| compound | system | theory | remark | thermodynamic threshold (T = 0 K) [eV] |
|---|---|---|---|---|
| the gas-phase dissociative electron attachment e⁻ + HSCH2CH2SH → HSCH2CH2S + H⁻ | parent molecule: 1,2-ethanedithiol | PBE0-D3(BJ)//ωB97X-D3(BJ) | not checked against measurements | 2.98 |
| the gas-phase dissociative ionization e⁻ + Mo(NMe2)2 → Mo(NMe2) + NMe2⁺ + 2 e⁻ | - | ωB97M-V//ωB97X-D3(BJ) | not checked against measurements; a ground state's spin is unsure; the ion is taken intact, though it has a lower isomer | 11.94 |
| SH⁻ formation from AsCl$_2$(SH) by gas-phase DEA with loss of neutral AsCl$_2$ | - | r²SCAN-D4//ωB97X-D3(BJ) | not checked against measurements | 0.24 |
| gas-phase dissociative ionization e⁻ + Mo(NtBu)Br → MoBr⁺ + NtBu + 2 e⁻ | - | B2GP-PLYP-D3(BJ)//ωB97X-D3(BJ) | not checked against measurements | 12.87 |
| gas-phase dissociative ionization e⁻ + IrCp(C2H4) → IrCp + C2H4⁺ + 2 e⁻ | - | B2GP-PLYP-D3(BJ)//ωB97X-D3(BJ) | not checked against measurements | 13.40 |
| SiHFBr⁺ formation from gas-phase SiHF$_2$Br (e⁻ + SiHF$_2$Br → SiHFBr⁺ + F + 2e⁻) | - | CCSD(T)//ωB97X-D3(BJ) | not checked against measurements | 14.70 |
| HfHF⁻ formation by electron attachment to gas-phase HfH$_2$F with loss of a neutral hydrogen atom | - | CCSD(T)//ωB97X-D3(BJ) | not checked against measurements; a structure keeps a stray imaginary mode | 2.39 |
| gas-phase dissociative electron attachment e⁻ + SiMeEt → SiEt + CH3⁻ | - | ωB97M-V//ωB97X-D3(BJ) | not checked against measurements | 3.18 |
| SbHI⁺ formation from gas-phase SbH$_2$I (e⁻ + SbH$_2$I → SbHI⁺ + H + 2e⁻) | - | B2GP-PLYP-D3(BJ)//ωB97X-D3(BJ) | not checked against measurements | 10.61 |
| the gas-phase dissociative ionization e⁻ + acnac → CH3NCCHC(O)CH3 + CH3⁺ + 2 e⁻ | parent molecule: the neutral radical of the 4-methylamino-3-penten-2-onato ligand | B2GP-PLYP-D3(BJ)//ωB97X-D3(BJ) | not checked against measurements | 11.16 |
| InH$_3$⁻ + CO⁺ ion-pair channel of gas-phase InH$_3$(CO) under electron impact | - | r²SCAN-D4//ωB97X-D3(BJ) | not checked against measurements | 13.44 |
| the gas-phase dissociative electron attachment e⁻ + InH2(NMe3) → InH(NMe3) + H⁻ | - | r²SCAN-D4//ωB97X-D3(BJ) | not checked against measurements | 1.10 |
| gas-phase dissociative electron attachment e⁻ + SnMe3(NEt2) → SnMe2(NEt2)⁻ + CH3 | - | r²SCAN-D4//ωB97X-D3(BJ) | not checked against measurements | 0.87 |
| CHFBr⁺ formation from gas-phase CHFClBr (e⁻ + CHFClBr → CHFBr⁺ + Cl + 2e⁻) | - | B2GP-PLYP-D3(BJ)//ωB97X-D3(BJ) | this method's mean absolute error is over its lab check's limit | 11.63 |
| electron-impact ion-pair formation from gas-phase In(NH$_3$) giving NH$_3$⁺ + In⁻ | - | ωB97M-V//ωB97X-D3(BJ) | not checked against measurements; an atom's spin-orbit lowering may be too small | 10.12 |
| gas-phase dissociative electron attachment e⁻ + ZnMeF → ZnMe + F⁻ | - | B2GP-PLYP-D3(BJ)//ωB97X-D3(BJ) | not checked against measurements | 2.14 |
| the gas-phase ion-pair formation e⁻ + TiF2(NH2) → TiF2⁺ + NH2⁻ + e⁻ | - | CCSD(T)//ωB97X-D3(BJ) | not checked against measurements | 11.41 |
| F⁻ formation from gaseous CF$_2$Cl by electron-induced ion-pair dissociation, leaving CFCl⁺ | - | ωB97M-V//ωB97X-D3(BJ) | not checked against measurements | 10.70 |
| dissociative attachment process e + GeCl$_3$(OCH$_2$CF$_3$) → Cl⁻ + GeCl$_2$(OCH$_2$CF$_3$) in the gas phase | - | B2GP-PLYP-D3(BJ)//ωB97X-D3(BJ) | not checked against measurements | 0.28 |
| the gas-phase dissociative electron attachment e⁻ + Si(tBu)Cl3 → Si(tBu)Cl2 + Cl⁻ | - | PBE0-D3(BJ)//ωB97X-D3(BJ) | not checked against measurements | 1.16 |
| gas-phase dissociative ionization e⁻ + SiMeI2 → SiI2⁺ + CH3 + 2 e⁻ | - | CCSD(T)//ωB97X-D3(BJ) | not checked against measurements | 10.76 |
| HCS⁺ formation from gas-phase H$_2$CS (e⁻ + H$_2$CS → HCS⁺ + H + 2e⁻) | - | r²SCAN-D4//ωB97X-D3(BJ) | not checked against measurements | 11.57 |
| gas-phase dissociative ionization e⁻ + SiMe2(OtBu) → SiMe(OtBu) + CH3⁺ + 2 e⁻ | - | r²SCAN-D4//ωB97X-D3(BJ) | not checked against measurements | 12.47 |
| gas-phase dissociative ionization e⁻ + TaCl(OMe) → TaCl⁺ + OCH3 + 2 e⁻ | - | PBE0-D3(BJ)//ωB97X-D3(BJ) | not checked against measurements; a ground state's spin is unsure | 12.62 |